Compound	Space group	Theory	Remark	Static dielectric constant
YbMg2SbBi	P3m1	PBE	doubtful	19.9
InGaZnO4	Imma	PBEsol	-	12.0
GaAl2P2As	Cm	PBEsol	-	11.7
Cs2AgGaCl6	P-3m1	PBE	-	7.7